DFT results

Calculations on Ge_{Au} in Au (substitution level 1/27) with PET-OMAD-S (machine-learned potential) yield an energy of substitution of 0.23 eV.
With SOGGA, we obtain for P_{Se} in CoSe in R3m (substitution level 1/15) (remark: doubtful: it includes the strain energy of another functional's geometry) an energy of substitution of -0.21 eV.
With r2SCAN, we obtain for W_{Bi} in BiLa2SbTe2 in P-4m2 (substitution level 1/4) (remark: doubtful) an energy of substitution of 4.43 eV.
With SevenNet-0 (machine-learned potential), we obtain for Mn_{Cu} in Al5CuHf in P4/mmm (substitution level 1/4) an energy of substitution of -0.68 eV.
With PBEsol, we obtain for As_{Cd} in B1 CdSe (substitution level 1/16) (remark: doubtful) an energy of substitution of 0.60 eV.
With HSE06, we obtain for La substituting for Ca in CaRhAl5 in P4/mmm (1 in 4) (remark: doubtful) an energy of substitution of -0.97 eV.
With PET-OMat-S (machine-learned potential), we obtain for Mn_{Co} (site 1 of 3) in Co7B3 in P6_3mc (substitution level 1/28) an energy of substitution of -0.09 eV.
With PET-OMAD-S (machine-learned potential), we obtain for P_{Se} (site 1 of 3) in W3TaS2Se6 in P-6m2 (substitution level 1/18) (remark: doubtful: it includes the strain energy of another functional's geometry) an energy of substitution of 1.30 eV.